According to RPBE on rescaled r2SCAN geometries, a freestanding nanowire (growth direction [110], diameter 0.8 nm) of cubic RuAl (Pm3̄m) (16-atom Al₈Ru₈ repeat unit) has a DOS at EF of 0.736 states/(eV atom).